Calculated properties

Q: What does ωB97X-D3(BJ) give for gaseous nacnac (name: the neutral radical of the N,N'-dimethyl-2,4-pentanediiminato ligand)?
A: The lowest Hirshfeld spin population among the CH₃ groups is -0.01, the highest CH₃ group spin population (Hirshfeld) is 0.05, the integrated spin density on each N atom (Hirshfeld partitioning) is 0.30, the Hirshfeld spin population on each C atom that bears no H is -0.05 and the Hirshfeld N_α − N_β for the CH group is 0.46.

Task: estimate the ωB97X-D3(BJ) result for gaseous (SiMe2O)3⁺ (doublet, cation of: hexamethylcyclotrisiloxane).
Answer: lowest Hirshfeld spin population among the CH₃ groups 0.00, highest CH₃ group spin population (Hirshfeld) 0.65, lowest Hirshfeld spin population on a single Si atom 0.00, highest Si Hirshfeld spin population 0.12, lowest Hirshfeld spin population on a single O atom 0.00 and highest O Hirshfeld spin population 0.06